Computed values

Crystal, Case, Method, Remark, Free energy rise between the two structures that determine the ωB97M-V barrier (25 °C) [kJ mol⁻¹]
"the aqueous cleavage of the Si-O bond of Si(OH)-O at a corner of the cage Si4O6, whose other corners bear H (a cluster model of SiO2) by acid hydrolysis with H3O⁺", "3 further explicit waters, etchant at 1 mol/L, associative path", B3LYP-D4/C-PCM, "this method missed its lab check; probably too high, as the hydronium must stay beside the bond", 60.4